DFT results

HSE06 hybrid DFT run on interstitial O near the interface of SiO2 on the polar faces of 4H-SiC, 0.7 Å into the amorphous SiO2 from interface 1, the Si face, (0001), of 4H-SiC against SiO2, bonded to 1 C + 1 Si at charge +2, bonded to 1 Si at charge -2 (remark: one site in one model) finished: net spin moment (charge state 0) = 0.00 μB, length of the O atom's shortest bond, to C (charge state 0) = 1.455 Å, intrinsic atomic orbital (IAO) charge of the O atom (charge state 0) = -0.64 e